Formula & Symmetry & Method & K$_0$ [GPa] \\
\hline
Mg3HgO4 & P-6m2 & DFT-PBEsol & 116 \\
AgHg2InSe4 & Cm & PET-OMat-S (machine-learned potential) & 40 \\
In2Au3P5 & R3m & DFT-r2SCAN & 83 \\
GaAl$_2$As$_2$Sb & No. 119 & DFT (LDA) & 68 \\
Mg$_3$Cd$_3$HfO$_8$ & No. 12 & DFT-PBEsol & 127 \\
Pb$_3$Si$_5$ & No. 160 & DFT-PBEsol & 54 \\
Na2LaBiTe3S & Pm & PET-OMat-S (machine-learned potential) & 26 \\
RuRh & P4/mmm & DFT-PBEsol & 323 \\
Au$_2$CdSiS$_4$ & No. 31 & DFT-PBEsol & 38 \\
Pt3STe3Se2 & R3 & optB88-vdW & 54 \\
Mg$_3$Y$_2$Hf & No. 123 & DFT-PBEsol & 51 \\
KRbBi$_2$S$_4$ & No. 5 & PET-OMAD-S (machine-learned potential) & 18 \\
LuSc$_3$O$_6$ & No. 148 & DFT-PBEsol & 147 \\
NiRh$_3$Si$_8$ & No. 221 & DFT-r2SCAN & 171 \\
Ir$_4$PdPt$_3$ & No. 139 & DFT-HSE06 & 322 \\
Ru$_2$GaAl & No. 225 & DFT-r2SCAN & 226 \\